## the fcc Cu(111) / Si-terminated fluorite CoSi2(111) junction, listed from the bottom up, matched at 9:4 surface cells, strained by up to 0.5%, close-packed rows parallel
LAK + Landauer transport results
remark: the same calculation in r2SCAN missed its lab check on sharp joins of pure metals; an idealized interface
AR: 1.78 fΩ m²
R̄ (incident from bottom Cu): 68.4 %
mean reflection probability, electrons incident from upper CoSi2: 56.7 %
Landauer–Büttiker conductance per unit area: 0.3515 ×10¹⁵ S/m²

## Σ17 (410)[001] symmetric tilt grain boundary in bcc Mo
PBEsol + Landauer transport results
remark: the same calculation in r2SCAN missed its lab check
AR: 0.773 fΩ m²
mean reflection coefficient for electrons: 49.5 %
Landauer–Büttiker conductance per unit area: 0.6411 ×10¹⁵ S/m²

## fcc rhodium (111) junction with a 4-atomic-plane hcp titanium (0001) liner, films in order from the bottom, supercell of 16/13/16 surface cells, strained ≤ 1% to match, close-packed rows of each film at 14° then 14° to those of the film below, no misorientation between the two leads
r2SCAN + Landauer transport results
remark: this method missed its lab check on sharp joins of pure metals; an idealized interface
AR: 2.45 fΩ m²
mean reflection coefficient for electrons: 84.5 %
Landauer–Büttiker conductance per unit area: 0.3447 ×10¹⁵ S/m²

## CsCl-type IrAl(110) / 4 atomic planes of hcp Ru(0001) / CsCl-type IrAl(110) junction, from bottom to top, 5:10:5 cell coincidence, strain no more than 3.2%, close-packed rows aligned
PBEsol + SOC + Landauer transport results
remark: the same calculation in r2SCAN missed its lab check on sharp joins of pure metals; an idealized interface
AR: 11.1 fΩ m²
mean reflection coefficient for electrons: 77.5 %
Landauer–Büttiker conductance per unit area: 0.07005 ×10¹⁵ S/m²

## the bcc Mo(110) / C40 TaSi2(0001) junction, listed from the bottom up, matched at 11:4 surface cells, strained by up to 2.2%, each crystal's close-packed rows turned from the last one's by 11°
LAK + Landauer transport results
remark: the same calculation in r2SCAN missed its lab check on sharp joins of pure metals; an idealized interface
AR: 2.49 fΩ m²
R̄ (incident from bottom Mo): 79.4 %
mean reflection probability, electrons incident from upper TaSi2: 33.4 %
Landauer–Büttiker conductance per unit area: 0.2264 ×10¹⁵ S/m²

## the Σ27 (115)[1-10] symmetric tilt grain boundary in CsCl-type RuAl
r2SCAN + Landauer transport results
remark: this method missed its lab check on pure metals' clean boundaries; may not be converged
AR: 0.783 fΩ m²
mean reflection coefficient for electrons: 50.4 %
Landauer–Büttiker conductance per unit area: 0.6438 ×10¹⁵ S/m²

## Σ21 (4-21)[11-2] symmetric tilt grain boundary in rock-salt TiN
LAK + Landauer transport results
remark: the same calculation in r2SCAN missed its lab check on pure metals' clean boundaries
AR: 1.75 fΩ m²
mean reflection coefficient for electrons: 68.7 %
Landauer–Büttiker conductance per unit area: 0.3918 ×10¹⁵ S/m²

## Σ75 (3 -4 0)/(2 -11 10) asymmetric GB (52.2°) of CsCl-type RhAl with Rh occupying Al sites, lowest-energy of the configurations sampled, 1.5 antisite atoms nm⁻²
LAK + Landauer transport results
remark: the same calculation in r2SCAN missed its lab check on pure metals' clean boundaries
AR: 4.80 fΩ m²
mean reflection coefficient for electrons arriving from the (3 -4 0) grain: 66.2 %
mean reflection coefficient for electrons arriving from the (2 -11 10) grain: 65.9 %
Landauer–Büttiker conductance per unit area: 0.1376 ×10¹⁵ S/m²

## (21-32) twin-matrix interface in HCP rhenium
LAK + Landauer transport results
remark: the same calculation in r2SCAN missed its lab check
AR: 1.40 fΩ m²
mean reflection coefficient for electrons: 60.5 %
Landauer–Büttiker conductance per unit area: 0.4320 ×10¹⁵ S/m²

## MnP-type NiSi(010)–O–MnP-type NiSi(010) junction with 15.8 O atoms per nm², bottom layer named first, in-plane close-packed directions parallel
PBEsol + Landauer transport results
remark: the same calculation in r2SCAN missed its lab check on sharp joins of pure metals; an idealized interface; a lower structure may exist
AR: 37.4 fΩ m²
mean reflection coefficient for electrons: 95.5 %
Landauer–Büttiker conductance per unit area: 0.02556 ×10¹⁵ S/m²

## Σ57 (227)[1-10] symmetric tilt grain boundary in fcc Cu
PBEsol + Landauer transport results
remark: the same calculation in r2SCAN missed its lab check; a lower structure may exist
AR: 0.0961 fΩ m²
mean reflection coefficient for electrons: 9.85 %
Landauer–Büttiker conductance per unit area: 1.025 ×10¹⁵ S/m²

## Σ35 (513)[11-2] symmetric tilt grain boundary in bcc Ta
r2SCAN + Landauer transport results
remark: this method missed its lab check; may depend on the cell's size
AR: 1.01 fΩ m²
mean reflection coefficient for electrons: 63.6 %
Landauer–Büttiker conductance per unit area: 0.6309 ×10¹⁵ S/m²